trigonal Nb4TeS7 in P3m1, #156 by HSE06+D3(BJ) → calculated band-gap energy 0.00 eV
β-CuCNS in R3m, -0.8% uniaxial strain along [11-20] by r2SCAN → calculated band-gap energy 2.36 eV [lab value: CuCNS (β, R3m): optical gap = 3.6 eV (p-type, absorption edge at 345 nm, diffuse reflectance)]
trigonal Ga7AlTe2Se6 in P3m1, #156 by MN12-SX → calculated band-gap energy 1.48 eV
orthorhombic Mn2CuAu3 in Cmmm, #65, +2.4% shear deformation between [001] and [100] by PBEsol+DMFT → calculated band-gap energy 0.00 eV
hexagonal CrPtAl in P63/mmc, #194 by PBEsol (remark: not the ground state) → calculated band-gap energy 0.00 eV
Rb2Sb2OSe3 in P1 by HSE06 → calculated band-gap energy 2.80 eV
Ag2GaSbSe4 in Cmme by r2SCAN → calculated band-gap energy 0.00 eV
orthorhombic Rb4AuH3 in Fmmm, #69 by HSE06 (remark: doubtful: the cells may differ in a second way, such as a distortion that only some of them made, so their differences needn't come from the stated change) → calculated band-gap energy 2.48 eV
orthorhombic Ba2CuPd3Zn4 in C222, #21, under uniaxial strain of +2% in the [100] direction, other dimensions fixed by SG4 → calculated band-gap energy 0.00 eV
tetragonal TaVPd in P4mm, #99, at 1.5 GPa by PBEsol → calculated band-gap energy 0.00 eV
Fe2Co7Pt3 in Cm by HSE12s → calculated band-gap energy 0.00 eV
monoclinic C4H9N5 in C2/c, #15, (001) in-plane biaxial strain of -1% by B3PW91 → calculated band-gap energy 7.28 eV
orthorhombic Ga2Al2AsSb3 in Fmm2, #42, Aem2 ordering by r2SCAN → calculated band-gap energy 0.62 eV
triclinic MgCu2In2S5 in P1, #1 by HSE06 → calculated band-gap energy 1.13 eV
orthorhombic PtCo5Al6 in Cmmm, #65 by PBEsol → calculated band-gap energy 0.00 eV
TlInF2 in Amm2 by DD-r²SCANH → calculated band-gap energy 2.90 eV